DFT results

rhombohedral ScRbO2 (R-3m), n-type carriers by HSE06 + SOC -> Seebeck coefficient at 300 K (doping 1e+18 per cm³) -534 μV/K, Seebeck coefficient at 300 K (doping 1e+19 per cm³) -337 μV/K, Seebeck coefficient at 300 K (doping 1e+20 per cm³) -154 μV/K, Seebeck coefficient at 300 K (doping 1e+21 per cm³) -41 μV/K
cubic V2In2O7 (Fd-3m) by r²SCAN+U (remark: has imaginary modes) -> most imaginary phonon frequency -139 cm-1, highest phonon frequency 804 cm-1
FeB2O4 (P-1), at 300 K by r²SCAN+U -> lattice thermal conductivity 13 W/(m K), isotopically pure lattice thermal conductivity 13 W/(m K), lattice thermal conductivity in 100 nm grains 9.2 W/(m K), lattice thermal diffusivity 4.6 mm²/s, isochoric heat capacity 2.83 MJ/(m³ K), heat capacity weighted anharmonic linewidth percent of frequency 1.1
monoclinic Nd2SiO5 (P21/c), T = 600 K by DFT-r2SCAN -> frequency below which heat is carried (50%) 52 cm-1, frequency below which heat is carried (90%) 199 cm-1
triclinic MnPO4F (P-1), T = 300 K by r²SCAN+U -> lattice thermal conductivity 13 W/(m K), isotopically pure lattice thermal conductivity 13 W/(m K), lattice thermal conductivity in 100 nm grains 8.4 W/(m K), lattice thermal diffusivity 5.3 mm²/s, isochoric heat capacity 2.45 MJ/(m³ K), heat capacity weighted anharmonic linewidth percent of frequency 1.1
triclinic VBa4N4 (P-1), n-type carriers by HSE06 + SOC -> highest power factor over relaxation time (300 K) 11 ×10¹⁰ W/(m K² s), highest power factor over relaxation time (600 K) 21 ×10¹⁰ W/(m K² s), highest power factor over relaxation time (900 K) 24 ×10¹⁰ W/(m K² s)
monoclinic CrPO4F (C2/c), T = 600 K by r²SCAN+U -> lattice thermal conductivity within one 100 nm grain (a) 3.0 W/(m K), lattice thermal conductivity within one 100 nm grain (b) 2.9 W/(m K), lattice thermal conductivity within one 100 nm grain (c) 3.6 W/(m K)
triclinic W2ZnLi2O8 (P-1) by DFT-r2SCAN -> rms displacement at 298 K (Li, a) 0.117 Å, rms displacement at 298 K (Li, b) 0.121 Å, rms displacement at 298 K (Li, c) 0.116 Å, rms displacement at 298 K (Zn, a) 0.084 Å, rms displacement at 298 K (Zn, b) 0.092 Å, rms displacement at 298 K (Zn, c) 0.097 Å
tetragonal MoSi2 by DFT-r2SCAN -> mean on site force constant (Mo) 335 N/m, mean on site force constant (Si) 180 N/m
columbite TiO2 by DFT-r2SCAN -> energy above hull 8 meV/atom, cohesive energy 6.77 eV/atom, density 4.33 g/cm³ [experiment: density = 4.33 g/cm³ (columbite TiO2-II); TiO2 (phase not stated): cohesive energy = 1913 kJ/mol, or 6.609 eV per atom (enthalpy of atomisation at 298.15 K)]
Ta3W (Immm) by DFT-r2SCAN -> mean on site force constant (Ta) 206 N/m, mean on site force constant (W) 236 N/m
monoclinic CrFeLa2O6 (P21/c) by r²SCAN+U -> highest phonon frequency 694 cm-1, mean phonon frequency 321 cm-1, Debye temperature of the mean phonon frequency 615 K, widest phonon gap 80 cm-1, zero point energy 59.6 meV/atom, isochoric specific heat at 298 K 0.415 J/(g K)
beta-AuSe by r²SCAN + SOC (remark: The undoped crystal's own electrons and holes change the coefficient by 10 μV/K or more up to 10²⁰ per cm³ at 300 K, up to 10²⁰ at 600 K and up to 10²⁰ at 900 K, and the second set's often at heavier doping and lower temperature too. Those values, of which some even have their sign reversed, hang on the overlap, and on giving electrons and holes the same relaxation time. r2SCAN can close a real gap. HSE06 gives these bands a gap of 0.15 eV) -> undoped conductivity over relaxation time (best conducting, 300 K) 11 ×10¹⁸ per Ω m s, undoped conductivity over relaxation time (best conducting, 600 K) 19 ×10¹⁸ per Ω m s, undoped conductivity over relaxation time (best conducting, 900 K) 27 ×10¹⁸ per Ω m s, undoped conductivity over relaxation time (second, 300 K) 8.5 ×10¹⁸ per Ω m s, undoped conductivity over relaxation time (second, 600 K) 15 ×10¹⁸ per Ω m s, undoped conductivity over relaxation time (second, 900 K) 23 ×10¹⁸ per Ω m s
orthorhombic IrGeP (Pmn21), T = 600 K by DFT-r2SCAN -> frequency below which heat is carried (50%) 84 cm-1, frequency below which heat is carried (90%) 160 cm-1
rhombohedral MgS (R3m), T = 600 K by DFT-r2SCAN -> median free path (heat carriers) 27 nm, median speed (heat carriers) 3.3 km/s, median lifetime (heat carriers) 7.2 ps
rock-salt CaO, n-type carriers by PBEsol on HSE06 bands -> density of states mass of all valleys at 300 K 1.3 m_e, effective density of states at 300 K 3.6 ×10¹⁹ per cm³, modelled Seebeck coefficient at 1e18 per cm3 at 300 K -480 μV/K, modelled highest power factor at 300 K 15 μW/(cm K²), electronic permittivity 3.40, static permittivity 16.5
rhombohedral ZnSe (R3m) by DFT-r2SCAN -> electronic permittivity 6.37, ionic permittivity 3.03, refractive index 2.52, birefringence 0.006, reflectance below the gap 0.187, electronic polarisability 6.97 Å³ per formula unit [experiment: ZnSe (F-43m): refractive index = 2.4 (at 2500 nm); ZnSe (cubic, F-43m): electronic permittivity = 5.9]
rhombohedral NdRbO2 (R-3m), n-type carriers by r²SCAN + SOC -> Seebeck coefficient at 900 K (doping 1e+18 per cm³) -677 μV/K, Seebeck coefficient at 900 K (doping 1e+19 per cm³) -479 μV/K, Seebeck coefficient at 900 K (doping 1e+20 per cm³) -284 μV/K, Seebeck coefficient at 900 K (doping 1e+21 per cm³) -115 μV/K
Heusler Ru2TiSn (Fm-3m), holes by r²SCAN + SOC (remark: The undoped crystal's own electrons and holes change the coefficient by 10 μV/K or more up to 10¹⁹ per cm³ at 300 K, up to 10¹⁹ at 600 K and up to 10²⁰ at 900 K, and the second set's often at heavier doping and lower temperature too. Those values hang on the gap, and on giving electrons and holes the same relaxation time. HSE06 gives these bands a gap of 0.66 eV) -> Seebeck coefficient at 900 K (doping 1e+18 per cm³) 74 μV/K, Seebeck coefficient at 900 K (doping 1e+19 per cm³) 78 μV/K, Seebeck coefficient at 900 K (doping 1e+20 per cm³) 104 μV/K
rhombohedral Zn7Ta6 (R-3m) by DFT-r2SCAN -> mean phonon frequency (Ta) 129 cm-1, mean phonon frequency (Zn) 185 cm-1
Ba2Ca2BiSbS (I4mm) by r²SCAN+rVV10 and r²SCAN (remark: signs depend on the cell's orientation) -> piezoelectric strain coefficient (d15) -0.2 pC/N, piezoelectric strain coefficient (d31) 0.1 pC/N, piezoelectric strain coefficient (d33) -0.8 pC/N
orthorhombic InAgF4 (Cmmm) by DFT-HSE06 -> electronic permittivity 2.33, refractive index 1.53, birefringence 0.073, reflectance below the gap 0.043, electronic polarisability 7.08 Å³ per formula unit
triclinic AlInCu2Se2S2 (P1) by DFT-r2SCAN -> largest shear thickness coupling k2 1.0 %, largest clamped film e31f 0.18 C/m², largest harvesting figure 0.4 GPa
orthorhombic Ag2Sr (Imma) by DFT-r2SCAN -> resistivity rise at 300 K 0.34 % per K, resistivity at 77 K 2.2 μΩ cm, resistivity of 8nm wire along best of three axes at 300 K 23 μΩ cm, current weighted mean free path at 300 K 19 nm, Drude lifetime at 300 K 23 fs, electronic thermal conductivity by Wiedemann Franz at 300 K 72 W/(m K)